First-principles data

1. YCoIn5 (P4/mmm), neutral Co vacancy, 28-atom cell, from the pure elements: HSE06 (remark: doubtful: it includes the strain energy of another functional's geometry) formation energy 0.06 eV
2. alpha-La2W2O9: r2SCAN+rVV10 (remark: doubtful: it includes the strain energy of another functional's geometry) formation energy -3.08 eV/atom [experimental value: formation enthalpy -3707 kJ/mol]